HSE12s+SOC run on orthorhombic PtGe finished: density of states within about 0.2 eV of the Fermi level = 0.199 states/eV per atom
HSE06 run on SrIrGe2 (strontium iridium germanide) (No. 166), ε_biax = +0.75% in the (0001) plane finished: calculated band gap = 0.00 eV
PET-OMAD-S (machine-learned potential) run on RuPdZn2 intermetallic (No. 123) finished: formation energy = -0.23 eV per atom
HSE06 run on Cu2CdGeTe2Se2 (No. 42) finished: volume = 26.1 Å³ per atom
PET-OMAD-S (machine-learned potential) run on Cd3Hg2SSe4 (No. 160) finished: volume = 27.7 Å³ per atom
PBEsol run on ScRhAu2 (P4/mmm), +3% uniaxial strain along [110] finished: volume = 16.3 Å³ per atom
MACE-MPA-0 (machine-learned potential) run on InGa2N2Sb (No. 8) (remark: without LO-TO splitting) finished: highest zone-center phonon = 544 cm⁻¹
HSE06 run on Na2HgSiS4 (No. 121), -4.5% [110] uniaxial strain finished: calculated band gap = 2.32 eV